Computed values

Calculations on tetragonal Ca1 Ge1 Mg4 Pb2 (P4/mmm) with DFT (r2SCAN) yield a magnetization M of 0.0 μB/atom.
Calculations on cubic Ag1 Mg2 Pd1 (Fm-3m) with DFT (PBEsol) yield a magnetization M of 0.0 μB/atom.
With DFT (r2SCAN), we obtain for AlSiP4 (P21/c) a magnetization M of 0.0 μB/atom.
Calculations on cubic Cs3 Sb1 Se3 (P213) with r2SCAN+rVV10 yield a magnetization M of 0.0 μB/atom.
With hybrid DFT (HSE06), we obtain for tetragonal F2 Hf1 O1 (P4/mmm) a magnetization M of 0.0 μB/atom.
With DFT (r2SCAN), we obtain for tetragonal B1 Pd6 Y2 (P4/mmm) a magnetization M of 0.0 μB/atom.
Calculations on rhombohedral Co1 H6 I1 Sr2 (R3m) with r2SCAN+rVV10 yield a magnetization M of 0.0 μB/atom.
With DFT (r2SCAN), we obtain for NaGeCl3 (R3c) a magnetization M of 0.0 μB/atom.
With DFT (r2SCAN), we obtain for tetragonal Cd1 In2 S4 (I-4) a magnetization M of 0.0 μB/atom.
Calculations on tetragonal B2 Hg2 Mg1 Rh5 (P4/mbm) with DFT (r2SCAN) yield a magnetization M of 0.0 μB/atom.
Calculations on hexagonal Co1 O2 Pd1 (P63/mmc) with DFT (r2SCAN) (remark: the magnetic order is undecided) yield a magnetization M of 0.0 μB/atom.
Calculations on rhombohedral Al2 O6 W1 (R3) with r2SCAN+rVV10 yield a magnetization M of 0.0 μB/atom.
Calculations on orthorhombic As1 P2 Rb2 (Fmmm) with DFT (r2SCAN) yield a magnetization M of 0.0 μB/atom.
With DFT (r2SCAN), we obtain for tetragonal Ca2 Cs1 O10 V3 (P4/mmm) a magnetization M of 0.0 μB/atom.
With DFT (PBEsol), we obtain for tetragonal Li1 Sc2 Tc1 (P4/mmm) a magnetization M of 0.0 μB/atom.
Calculations on RbAuCl3 (C2/m) with optB86b-vdW yield a magnetization M of 0.0 μB/atom.
Calculations on LiI3 (P-62c) with r2SCAN+D4 yield a magnetization M of 0.0 μB/atom.
Calculations on MgTi5As2O16 (Cmmm) with DFT (r2SCAN) yield a magnetization M of 0.0 μB/atom.
With DFT (r2SCAN), we obtain for rhombohedral H3 K1 Sr1 (R3c) a magnetization M of 0.0 μB/atom.
With DFT (PBEsol), we obtain for BaCo2Ta8Se8 (P42/m) (remark: the magnetic order is undecided) a magnetization M of 0.0 μB/atom.
With DFT (r2SCAN), we obtain for cubic Pd2 Te1 (Fm-3m) a magnetization M of 0.0 μB/atom.
With DFT (r2SCAN), we obtain for NaVB4 (P6/mmm) a magnetization M of 0.0 μB/atom.
With DFT (r2SCAN), we obtain for orthorhombic O4 Sn3 (Pnma) a magnetization M of 0.0 μB/atom.
Calculations on trigonal Br14 Ca5 Ge5 H2 (P3m1) with vdW-DF-cx yield a magnetization M of 0.0 μB/atom.